DFT results

zinc-blende ZnS (space group F-43m), S on Zn's site, charge 0, atom: S with 3 Zn at 2.25 Å, 3.2 Å from the defect | PBEsol ΔSCF on r2SCAN geometries (remark: such values missed their lab check, which had only other elements) | S 2p binding energy shift with respect to the pristine bulk -0.92 eV
4H-SiC, S-for-C substitution adjacent to a C vacancy (S_C–V_C), 4H polytype, charge 0, on the C site with 4 Si at 1.88 to 1.90 Å, atom: S with 4 Si at 2.15 to 2.45 Å, part of the defect | PBEsol ΔSCF on r2SCAN geometries (remark: such values missed their lab check, which had only other elements) | S 2p binding energy minus that of sulfur substituting for carbon in charge state +2 -1.41 eV